DFT results

monoclinic Al2As4Ga3Sb(010) surface (Cm), 8.2 Å thick film
functional: HSE12s
ionisation energy: 5.48 eV

tetragonal Br4Cl2Cs2Po(101) surface (I4/mmm), 18.8 Å thick film
functional: SCAN+rVV10
ionisation energy: 6.60 eV

rhombohedral AsLaSSr(11-20) surface (R3m), 6.5 Å thick film
functional: N12-SX
ionisation energy: 3.55 eV

monoclinic Hf2S5SeTi (Cm), freestanding sheet, 3 monolayers
functional: DFT-LDA
ionisation energy: 6.10 eV

monoclinic Ba5Bi2O2(001) surface (C2/m), 15.5 Å thick film
functional: MS0
ionisation energy: 2.78 eV

cubic AuBiTe(001) surface (P213), 10.3 Å thick film
functional: HSE12s
ionisation energy: 4.65 eV

tetragonal CrCu2S4 (P-42m), freestanding sheet, 3 monolayers
functional: HSE06 hybrid DFT
ionisation energy: 5.98 eV

CrInS3, P-on-S substitution (next to 1 Cr and 2 In) in a sheet, 1 of 12 replaced
functional: vdW-DF-C09
remark: doubtful
ionisation energy: 5.85 eV

rhombohedral ClSbSe (R-3m), freestanding sheet, 3 monolayers
functional: r2SCAN+D3(BJ)
remark: doubtful
ionisation energy: 6.47 eV

BaScAuS3 (P21/m), (010) surface, 5.9 Å film
functional: HSE06 hybrid DFT
ionisation energy: 5.08 eV

orthorhombic CsBF4 (caesium tetrafluoroborate) (Pnma), (001) surface plane, 11.5 Å thick film
functional: HISS
ionisation energy: 11.00 eV

CaAl2Si2-type As2BaMg2(11-20) surface, 13.4 Å thick film
functional: HSE12s+SOC
ionisation energy: 4.34 eV

SiTe2, Sn substituting for Si in a sheet, 1 in 8
functional: DFT (PBEsol)
ionisation energy: 5.00 eV

MgZn2S2Se (Imm2), (100) surface, 9.7 Å film
functional: BEEF-vdW
ionisation energy: 6.17 eV

monoclinic GeSSeSn (P21/m), freestanding sheet, 1-layer
functional: HSE06@PBE
ionisation energy: 5.00 eV

orthorhombic CKNS(010) surface, 16.4 Å thick film
functional: DFT (PBEsol)
ionisation energy: 5.95 eV

In3GaTe2Se2, sheet
functional: PBEsol+D3(BJ)
remark: doubtful
ionisation energy: 5.42 eV

tetragonal AlBaFGe(101) surface (P4/nmm), 7.7 Å thick film
functional: HSE06 hybrid DFT
ionisation energy: 2.32 eV

SnGe4Se4Te (R3m), (11-20) surface, 6.0 Å film
functional: HSE06 hybrid DFT
ionisation energy: 5.23 eV

orthorhombic AlIn4P2Sb3(010) surface (Imm2), 6.6 Å thick film
functional: HSE06 hybrid DFT
ionisation energy: 4.83 eV

rhombohedral KScSe2(11-20) surface (R3m), 17.7 Å thick film
functional: HSE12s
ionisation energy: 4.89 eV

orthorhombic Se2Te3Zn5(100) surface (Imm2), 4.2 Å thick film
functional: r2SCAN meta-GGA
ionisation energy: 5.80 eV

trigonal AgInP2Se6 (P-31c), freestanding sheet, 4 monolayers
functional: rVV10
ionisation energy: 5.54 eV

Rh2WO6 (P42/mnm), (001) surface, 9.0 Å film
functional: r2SCAN+SOC
ionisation energy: 4.32 eV

monoclinic Pt2S6Zr (C2/m), freestanding sheet, 2 monolayers
functional: r2SCAN+D3(BJ)
remark: doubtful: the cells may differ in a second way, such as a distortion that only some of them made, so their differences needn't come from the stated change
ionisation energy: 6.22 eV

CaBiO3 (P21/c), (010) surface, 9.0 Å film
functional: r2SCAN meta-GGA
ionisation energy: 5.66 eV

orthorhombic Cu2S2SeSi(010) surface (Imm2), 11.0 Å thick film
functional: r2SCAN meta-GGA
ionisation energy: 4.64 eV

tetragonal CdHg4S2Se3(100) surface (I-4m2), 6.4 Å thick film
functional: r2SCAN meta-GGA
ionisation energy: 5.49 eV

rhombohedral PtTeY2(11-20) surface (R3m), 6.2 Å thick film
functional: MVS
ionisation energy: 3.12 eV

monoclinic AsGa4N3(010) surface (Cm), 8.4 Å thick film
functional: HSEsol
ionisation energy: 5.48 eV

Yb2Si2O7 (YbDS), slab cut parallel to the (110) plane, ≈11-Å-thick layer
functional: DFT (PBEsol)
remark: 4f levels left out
ionisation energy: 6.53 eV

cubic Cs2F6IrK(110) surface (Fm-3m), 6.4 Å thick film
functional: r2SCAN meta-GGA
ionisation energy: 3.93 eV